First-principles data

formula; symmetry; functional; remark; result
hexagonal Na3Bi; P6_3/mmc; GGA-PBEsol; -; mean atomic volume 29.0 Å3/atom
half-Heusler NiFeSb; -; PET-OMat-S (machine-learned potential); not the ground state; "VRH shear modulus G 27.65 GPa; aggregate Young's modulus Y (VRH) 76.71 GPa; elastic tensor component C11 145.2 GPa; elastic tensor component C12 97.02 GPa; elastic tensor component C44 30.33 GPa; Voigt-Reuss-Hill Poisson ratio ν_VRH 0.387"